Computed values

At the transition-state theory on rev-vdW-DF2//r2SCAN+rVV10 level, the reaction [C7H5O2]* + Ru(tmm)(CO)3 → [C7H5O2]Ru(tmm)(CO)2* + CO (Ru(tmm)(CO)3 = tricarbonyl(trimethylenemethane)ruthenium) at a full inhibitor layer of benzoic acid (bound by PhCOOH + OH* → C7H5O2* + H2O; 0.7 per nm²) on SiOCH model surface of methylated a-SiO2 (2.8 Si-CH3/nm², 1.4 OH/nm²) (1.45 nm² slab cell, gas phase at 10 Pa) (remark: not checked against measurements; an unconfirmed saddle; one patch of a glass that a learned potential made; the slab may have a lower form; with estimated vibrations) shows a log10(r_net / s⁻¹) per site at 150 °C, competing reactions neglected of -17.5, a log10(r_net / s⁻¹) per site at 250 °C, competing reactions neglected of -14.3 and a log10(r_net / s⁻¹) per site at 350 °C, competing reactions neglected of -12.1. At the transition-state theory on optB88-vdW//r2SCAN+rVV10 level, the reaction O-H* + SiH2Cl2 → O-SiH2Cl* + HCl on amorphous Al2O3 with 7.2 OH per nm² (1.11 nm² cell, gas at 10 Pa) (remark: r2SCAN+rVV10 missed its lab check on sticking probabilities; includes a surface proton's move; one patch of a glass that a learned potential made; other bonds change too; the saddle covers only part of the step; the slab has a lower form) shows a log10(r_net / s⁻¹) per site at 150 °C, competing reactions neglected of 4.4, a log10(r_net / s⁻¹) per site at 250 °C, competing reactions neglected of 4.4, a log10(r_net / s⁻¹) per site at 350 °C, competing reactions neglected of 4.3 and a log10(r_net / s⁻¹) per site at 450 °C, competing reactions neglected of 4.2.